Ti4CoN2 (space group C2/m, no. 12) by r²SCAN+rVV10 => calculated band gap Eg 0.0 eV
MgHf2 (space group I4/mmm, no. 139) by r2SCAN => calculated band gap Eg 0.0 eV